wurtzite-type ZnS (stress-free, lowest unconstrained path found for polarization reversal in 48 formula units) was studied in GGA-PBEsol (remark: not checked against measurements), where its energy barrier to polarisation reversal, ΔEb equals 80.9 meV per formula unit. Within r²SCAN, Pca2₁ ZrO₂ with 3.12% Sc on cation sites and 1.56% H on anion sites (stress-free, one quasi-random Zr31ScO63H cell, lowest unconstrained path found for polarization reversal in 32 formula units) (remark: not checked against measurements; its saddle is one of uniform reversal) is found to have an energy barrier to polarisation reversal, ΔEb of 40.0 meV per formula unit. Al/P co-substituted Pca2₁ HfO₂ (Al on 3.12% of cation sites, P on 3.12% of cation sites) (stress-free, one quasi-random Hf30AlPO64 cell, uniform polarization reversal with the polar and spacer layers swapping roles) was studied in HSE06 on r2SCAN+rVV10 geometries (remark: not checked against measurements; a more distorted form of the stress-free polar phase is lower; may be too low, as this method's own top may lie elsewhere; another path to the same state is lower), where its energy barrier to polarisation reversal, ΔEb equals 14.0 meV per formula unit. polar orthorhombic (Pca21) ZrO2 with Ca on 3.12% of the cation sites and Nb on 6.25% of the cation sites (stress-free, one quasi-random Zr29Nb2CaO64 cell, lowest unconstrained path found for polarization reversal in 32 formula units) was studied in GGA-PBEsol (remark: not checked against measurements), where its energy barrier to polarisation reversal, ΔEb equals 31.3 meV per formula unit.